DFT results

[DFT-PBEsol] β-Si₃N₄(0001) (NH₂: 6.0 nm⁻², NH: 6.0 nm⁻²), band of the N-H stretch of hydrogen-bonded NH bonded to two Si (the higher in wavenumber of 2 such; one mode per cell) at the reacting site after the step N-H* + SiMe3Cl → N-SiMe2Cl* + CH4, 1.5 nm² surface cell (remark: not checked against measurements; the product may have lower forms): per-cell infrared absorption intensity for light polarized normal to the surface = 31 km/mol
[rev-vdW-DF2] α-cristobalite SiO2(101) with 4.9 single silanols per nm², band of the Si-O stretch of OH bonded to Hf and Si (mixed with the motion of the slab's own bonds; one mode per cell) at the reacting site after the step O-H* + Hf(NEtMe)4 → O-Hf(NEtMe)3* + HNEtMe, 1.6 nm² cell (remark: not checked against measurements; the product may have lower forms): per-cell infrared absorption intensity for light polarized normal to the surface = 37 km/mol
[rev-vdW-DF2] Si(110) covered with hydrogen except at the reacting site, band of the rock of CH3 bonded to Si (mixed with the wag of SiH2 bonded to C and Si; Si-C stretch of CH3 bonded to Si; the lower in wavenumber of 2 such; one mode per cell) at the reacting site before the step SiH2CH3* → SiH* + CH4(g) (at two bonded surface atoms (Si-SiH2CH3 and Si-H)), 1.3 nm² surface cell (remark: not checked against measurements): per-cell infrared absorption intensity for light polarized normal to the surface = 5.2 km/mol
[DFT-PBEsol] amorphous HfO2 with 6.7 F per nm², band of the Hf-F stretch of F bonded to Hf (mixed with the antisymmetric Hf-O stretch of O bonded to three Hf; one mode per cell), 1.2 nm² cell (remark: not checked against measurements; one small patch, and a learned potential made the glass; rough, from few k-points): IR intensity per cell summed over both in-plane directions = 63 km/mol
[DFT-PBEsol] hydroxylated α-Al₂O₃(0001) with a bridging OH density of 15.3 nm⁻², band of the bend of OH bonded to two Al (mixed with the bend of CH bonded to two C and Hf; the 2nd highest in wavenumber of 4 such; 2 modes per cell) at the reacting site after the step O-H* + Hf(MeCp)2Me(OMe) → O-Hf(MeCp)2(OMe)* + CH4, 1.4 nm² surface cell (remark: not checked against measurements; the product may have lower forms): per-cell infrared absorption intensity for light polarized normal to the surface = 35 km/mol
[DFT-PBEsol] Ge(100)-(2×1), with one OH and one H on each dimer, and every OH on the same side of the row, band of the skeletal bend at Mo bonded to Cl and three O (the higher in wavenumber of 2 such; one mode per cell) at the reacting site after the step O-H* + MoO2Cl2 → O-MoO2Cl* + HCl, 1.3 nm² cell (remark: not checked against measurements; the product may have lower forms; rough, from few k-points): IR intensity per cell summed over both in-plane directions = 5.0 km/mol